At the r²SCAN+U level, Ba$_3$Nb$_2$O$_9$V (P$\bar{3}$m1) (at T = 300 K) shows a third-order anharmonic force in classically sampled thermal configurations as a percent of the harmonic force of 14, a percent 4-phonon contribution to τ⁻¹ of heat-carrying phonons of 5 and a percentage contribution of tunneling to thermal conductivity of 6.
At the r2SCAN level, Ca$_4$O$_6$Ru (R$\bar{3}$c) (at T = 300 K) shows a third-order anharmonic force in classically sampled thermal configurations as a percent of the harmonic force of 15, a percent 4-phonon contribution to τ⁻¹ of heat-carrying phonons of 7 and a percentage contribution of tunneling to thermal conductivity of 12.
According to r²SCAN+rVV10, MoSe$_2$Te$_2$W (P3m1) (at T = 600 K) has a median phonon mean free path for heat conduction of 58 nm, a median v$_g$ of heat-carrying phonons of 2.3 km/s and a median heat-carrier lifetime of 19 ps.
According to r2SCAN, MgB2C2 (Pnnm) has a position of the strongest Raman peak of 408 1/cm, a Raman peak area percent (strongest line) of 37, a scattering efficiency of the most intense Raman band of 4500 ×10⁻⁹ per cm per sr, a summed Raman efficiency ΣS_i (all peaks) of 12000 ×10⁻⁹ per cm per sr and an average high-frequency dielectric constant ε$_∞$ of 7.71.
At the r2SCAN level, PbFCl-type ClOY (at T = 300 K) shows a lattice contribution to the thermal conductivity of 5.3 W/mK, a phonon thermal conductivity of the isotopically pure crystal of 5.4 W/mK, a polycrystalline lattice thermal conductivity (100 nm grain size) of 4.4 W/mK, a thermal diffusivity of the lattice of 2.5 mm²/s, a heat capacity at constant volume (C$_v$) of 2.10 MJ/(m³ K) and a heat-capacity-weighted anharmonic linewidth (% of frequency) of 2.5.
According to PBEsol + spin-orbit coupling, Mg$_2$Pt (I4/mcm) has a λ$_e$-ph of 0.18, a share of the total EPC constant due to the three lowest-frequency phonon branches of 28 %, a T$_c$ of 0.00 K, an anisotropic superconducting transition temperature of 0.00 K, an electronic heat capacity coefficient renormalised by electron-phonon coupling of 2.6 mJ/(K² mol of formula units) and a density of states at the Fermi level for both spins of 0.31 per eV per atom.
According to r2SCAN, B$_2$NbO$_6$Rb (Pmn2$_1$) has an ε(0) of 10.
At the HSE06 level, Al 2p3/2 core-level photoemission in ordered Ga$_{0.25}$Al$_{1.75}$O$_3$ (R$\bar{3}$) shows a BE relative to the VBM of 70.87 eV.
At the r2SCAN level, As$_2$O$_9$Te$_2$ (Cc) shows an ω$_{LO}$,max of 902 1/cm.
At the r2SCAN level, CuInSSe (I2$_1$2$_1$2$_1$) shows a copper phonon band centre of 110 1/cm, an indium phonon band centre of 122 1/cm, a selenium phonon band centre of 156 1/cm and a sulfur phonon band centre of 259 1/cm.
At the r2SCAN level, LaO$_6$PtSb (P312) (at T = 600 K) shows a 50% thermal conductivity accumulation frequency at 100 nm grain size of 75 1/cm and a 90% thermal conductivity accumulation frequency at 100 nm grain size of 208 1/cm.
At the r²SCAN+U level, SrMn(PO4)2 (P-3) shows a strontium phonon band centre of 97 1/cm, a manganese phonon band centre of 356 1/cm, a phosphorus phonon band centre of 632 1/cm and an oxygen phonon band centre of 511 1/cm.
At the r²SCAN + spin-orbit coupling level, AsDyS (Pnma) (remark: The undoped crystal's own electrons and holes change the coefficient by 10 μV/K or more up to 10¹⁹ per cm³ at 300 K, up to 10¹⁹ at 600 K and up to 10²⁰ at 900 K, and the second set's often at heavier doping and lower temperature too. Those values, of which some even have their sign reversed, hang on the gap, and on giving electrons and holes the same relaxation time. r2SCAN usually makes a gap too narrow. In the DFT code and without spin-orbit coupling, HSE06 gives these bands a gap of 0.03 eV) shows an intrinsic S$_{aa}$(300 K) of 189 uV/K, an intrinsic S$_{aa}$(600 K) of 94 uV/K, an intrinsic S$_{aa}$(900 K) of 81 uV/K, a S$_b$ (undoped, 300 K) of -140 uV/K, a S$_b$ (undoped, 600 K) of -92 uV/K and a S$_b$ (undoped, 900 K) of -80 uV/K.
At the r²SCAN + spin-orbit coupling level, holes in TaCoSi (Pnma) (remark: The undoped crystal's own electrons and holes change the coefficient by 10 μV/K or more up to 10²¹ per cm³ at 300 K, up to 10²¹ at 600 K and up to 10²¹ at 900 K, and the second set's often at heavier doping and lower temperature too. Those values, of which some even have their sign reversed, hang on the overlap, and on giving electrons and holes the same relaxation time. HSE06 gives these bands no gap) shows a Seebeck coefficient α for a doping density of 1e+18/cm³ at 600 K of -2 uV/K, a Seebeck coefficient α for a doping density of 1e+19/cm³ at 600 K of -2 uV/K, a Seebeck coefficient α for a doping density of 1e+20/cm³ at 600 K of -1 uV/K and a Seebeck coefficient α for a doping density of 1e+21/cm³ at 600 K of 12 uV/K.
According to r²SCAN+rVV10, Cd$_3$Cl$_3$P (P$\bar{3}$m1) has a single-axis rms displacement u$_{rms}$ (Cd, 298 K) of 0.157 angstrom, a single-axis rms displacement u$_{rms}$ (P, 298 K) of 0.117 angstrom and a single-axis rms displacement u$_{rms}$ (Cl, 298 K) of 0.141 angstrom.
At the r²SCAN and HSE06 level, Li$_2$MnS$_4$Sn (Pc) shows an elastic constant C$_{11}$ of 69.6 GPa, an elastic constant C$_{12}$ of 25.8 GPa, an elastic constant C$_{13}$ of 24.5 GPa, an elastic constant C$_{22}$ of 64.6 GPa, an elastic constant C$_{23}$ of 30.8 GPa and an elastic constant C$_{33}$ of 56.3 GPa.